Calculated properties

[LAK on r2SCAN geometries] reduced-density amorphous InGaZnO₄ (ρ = 4.75 g cm⁻³), In atom (neighbours O at 2.02, 2.06, 2.06 and 2.11 Å; nearest metal Zn at 3.26 Å; 4.72 Å from the defect) at an O vacancy holding one H (charge 0; as H on metal; the missing O was bonded to 2 In and 1 Ga; nearest metals Ga at 1.8 Å, In at 2.2 Å, In at 2.4 Å, Ga at 3.3 Å and Zn at 3.3 Å) (remark: not checked against measurements; a learned potential made the glass; it may ionize in a larger cell; the isotropic part lacks core polarization; this form is never the stable one in HSE06): ¹¹⁵In hyperfine tensor average (A_xx + A_yy + A_zz)/3 = 203 MHz, A_min(¹¹⁵In) (hyperfine principal value of smallest magnitude) = 199 MHz, ¹¹⁵In HFCC (intermediate-magnitude principal component) = 199 MHz, ¹¹⁵In hyperfine interaction along the principal axis of strongest coupling = 211 MHz